Computed values

compound	symmetry	method	real part of the refractive index at 589 nm with the electric field 29° off the a axis	refractive index at 589 nm for light polarized at 17° to b	n(589 nm, E ⊥ ab)
C8H12Br4Se	P-1	r2SCAN+rVV10 shifted to the HSE06 gap	1.83	1.90	2.59